Computed values

We ran GGA-PBE on Al6SiGe (P-6m2) (-1.5% uniaxial strain along [1-100]) (remark: doubtful: the k-mesh, or the interpolation on it, may be too coarse) and found that its near-Fermi-level density of states (DOS, window half-width ≈ 0.2 eV) is 0.459 states/eV per atom. When ZrNbPt2 (#38) is calculated with GGA-PBEsol, the volume is 17.2 Å3/atom.